First-principles data

Calculations on WTiO4 (Cmmm, No. 65) (-2% biaxial strain in the (010) plane) with PBEsol (remark: doubtful: it includes the strain energy of another functional's geometry) yield an elastic strain energy of 4.282 meV/atom.
With r2SCAN, we obtain for Y2ScInN4 (Cm) (+1% biaxial strain in the (001) plane) a mean atomic volume of 13.5 Å3/atom.
With LDA, we obtain for Pt3Cd3ZnSn (Pmm2, No. 25) a unit cell dimension a of 4.355 Å, a unit-cell parameter b of 5.898 Å, a c-axis lattice parameter of 5.250 Å, a ρ of 13.63 g/cm³ and a mean nearest-neighbour distance of 2.757 Å.
Calculations on Li2PbNSb (P4/mmm) with PBE+D3(BJ) yield a mean atomic volume of 17.4 Å3/atom.
With r2SCAN, we obtain for TiTa2NbO8 (Immm, No. 71) (at 4 GPa) a mean atomic volume of 11.3 Å3/atom.
With PBE, we obtain for K5NaSe3 (P-62m) a theoretical minimum direct energy gap of 1.190 eV.
Calculations on Ge2S3Se (P3m1, No. 156) with PET-OMAD-S (machine-learned potential) (remark: doubtful: it includes the strain energy of another functional's geometry) yield a formation energy from the elements of -0.25 eV/atom.
Calculations on Co3RuSiGe (Pm, No. 6) with SevenNet-0 (machine-learned potential) yield a G_VRH of 47.04 GPa and a polycrystalline Young's modulus (Hill) of 130.2 GPa.
Calculations on AlSnTe2 (P4/mmm, No. 123) (on the lattice of InSnTe2) with PET-OMat-S (machine-learned potential) (remark: without LO-TO splitting) yield a highest Γ-point phonon frequency of 74 cm^-1.
With PET-MAD-S 1.6 (machine-learned potential), we obtain for BaTiTe3 (P63/mmc, No. 194) (+1% biaxial strain in the (0001) plane) a mean atomic volume of 32.5 Å3/atom.
With r2SCAN, we obtain for Fe4S2TeSe (P-6m2) (remark: doubtful: it includes the strain energy of another functional's geometry) a formation energy from the elements of 0.14 eV/atom.
Calculations on Ca2ZrTiO6 (P4/mmm, No. 123) with PBE yield a mean atomic volume of 13.0 Å3/atom.